DFT results

[HSE06+D3(BJ)] Ga3InTe2S2 (P3m1, #156), [1-100], [11-20] shear strain component = +2.25%: computed electronic band gap = 0.59 eV
[PBEsol] SnIrSe (P21/c, #14): electron band mass = 2.74 m0
[r2SCAN] ZrY2O5 (Cmcm, #63): electron band mass = 0.82 m0
[PBEsol] InAlPSb (R3m): lowest optical phonon frequency at Γ (imaginary shown as negative) = 30.29 cm^-1
[HSE06] AuPd2Pt (P4/mmm, #123): compression modulus = 190 GPa
[B3PW91] PbSi5 (C2/m, #12): computed smallest direct gap = 1.016 eV
[PET-MAD-S 1.6 (machine-learned potential)] CaRbCsF4 (I4mm, #107): lowest optical phonon frequency at Γ (imaginary shown as negative) = 52.54 cm^-1
[r2SCAN] Mg3Cd3Se5Te (P3m1), -2.4% uniaxial strain along [0001], other dimensions held: lowest optical phonon frequency at Γ (imaginary shown as negative) = 20.60 cm^-1